First-principles data

monoclinic Na$_2$CdPbO$_4$ (#10) by HSE06 -> calculated maximum bandgap in the neighbourhood of the Fermi energy 2.064 eV, calculated occupied-unoccupied gap 2.064 eV
tetragonal Sc$_2$Ge (#129), Bi dopant on a Ge site (BiGe), sublattice concentration 1/8 by r2SCAN+SOC -> substitution energy 0.44 eV